DFT results

## V2Si2O9 in P-3m1, trigonal
GGA-PBE results
computed energy band gap: 3.14 eV

## potassium tetrafluoroiodate(III) in I4/mcm, tetragonal
GGA-PBE results
computed energy band gap: 2.88 eV